NaLiPaBr6 (space group P-31c)
functional: r2SCAN+rVV10 shifted to the HSE06 gap
refractive index perpendicular to the c axis at 589 nm: 1.81
refractive index at 589 nm for light polarized along c: 1.80